Calculated properties

At the r²SCAN level, the (1 1 0) facet of monoclinic Au2 Cu1 Nb1 Se3 Te1 [Cm] shows a surface energy of 0.3 J/m^2.
According to r2SCAN+rVV10, the (0 1 2) facet of orthorhombic Se1 Sn2 Te1 [Pmc2₁] has a surface energy of 0.3 J/m^2.
According to r²SCAN, the (0001) facet of rhombohedral Ti1 W3 [R-3m] has a surface energy of 3.2 J/m^2.
At the r2SCAN+rVV10 level, the (1 1 6) facet of tetragonal Ag1 Cd1 Rb1 Te2 [I-4m2] shows a surface energy of 0.4 J/m^2.